Calculated properties

MACE-MPA-0 (machine-learned potential) gives a neutral Ge self-interstitial in Y2Ni4SnGe3 (P-4m2, #115) (supercell size: 30 atoms, reference: pure elements) a formation energy E_f of 1.78 eV.

DFT-HSE06 gives the (010) surface of Cs2Cd2OSe2 (C2/m) (6.5 Å film) an ionization energy of 4.89 eV.